Computed values

Q: What does PBE+D3(BJ) give for In₂GaPSb₂ (No. 156)?
A: The formation energy is -0.09 eV/atom.

Task: estimate the CHGNet 0.3.0 (machine-learned potential) result for ordered Hg₀.₅Zn₀.₅S (No. 160).
Answer: volume 23.5 Å³/atom

Q: What does PET-OMat-S (machine-learned potential) give for ordered InP₀.₂₅Sb₀.₇₅ (No. 38) (remark: without LO-TO splitting)?
A: The highest zone-center phonon is 261 cm-1.

Task: estimate the GGA-PBE result for NiPt (No. 221) (at a pressure of 1.5 GPa).
Answer: density of states within about 0.2 eV of the Fermi level 1.665 states/eV per atom and mean Fermi velocity 3.239 10⁵ m/s

Q: What does rev-vdW-DF2 give for HfMoSe₄ (No. 187) (at a pressure of 6 GPa)?
A: The density of states at the Fermi level is 0.245 states/eV per atom.

Q: What does LDA give for InAl₃PAs₃ (No. 6) (-1.6% uniaxial deformation along [001])?
A: The electron effective mass is 0.27 m_e.

Q: What does HSE06 give for Al6Se7 (P21/m) (+2% biaxial strain in the (100) plane, other dimensions held) (remark: doubtful: the step to a band edge, which was taken from another method's bands, may not hold here)?
A: The calculated smallest direct gap is 0.543 eV.

Q: What does LDA give for HgBa₂CuO₄ (No. 123) (biaxially strained by +1.5% in the (001) plane)?
A: The lowest optical phonon at the zone centre (negative if imaginary) is 59.78 cm⁻¹.

Task: estimate the r²SCAN result for ordered Zr₀.₂₅Ti₀.₇₅N (No. 65).
Answer: density of states within about 0.2 eV of the Fermi level 0.411 states/eV per atom

Q: What does RPBE give for Fe (No. 229) (initial space group Fmmm, No. 69)?
A: The density of states within about 0.2 eV of the Fermi level is 1.034 states/eV per atom, the mean Fermi velocity is 3.580 10⁵ m/s, the spin polarisation near the Fermi level is 27.64 %, the largest spin moment on one atom is 2.366 μB and the energy relative to the bcc structure is 0.07 meV/atom.
Experimentally, it has an ordered moment of 2.18 μB (for Fe, net of 3d and 4s parts, neutron diffraction).

Q: What does GGA-PBE give for YAg₂ (No. 139) (shear strain of +1.5% between the [110] and [001] directions)?
A: The lowest optical phonon at the zone centre (negative if imaginary) is 98.76 cm⁻¹.

Task: estimate the PET-OMAD-S (machine-learned potential) result for In7P5As2 (R3m).
Answer: volume 26.2 Å³/atom

Q: What does PBE+U give for LiNi2Cu3F12 (Cmmm)?
A: The magnetic moment is 0.07 μB/atom.

Q: What does PBEsol+SOC give for a free-standing 2D crystal of ordered WS₁.₅Se₀.₅?
A: The calculated smallest direct gap is 1.542 eV.

Task: estimate the GGA-PBEsol result for Li₂NbBiO₆ (No. 146) (ordered, space group R3, 54% unlike pairs).
Answer: formation energy -1.88 eV/atom

Task: estimate the GGA-PBE result for LuYTa₂O₈ (No. 3).
Answer: density 8.322 g/cm³, mean distance to the nearest neighbour 1.988 Å, lattice constant a 5.120 Å, lattice constant b 5.572 Å, lattice constant c 5.301 Å and β of the conventional cell 95.94 °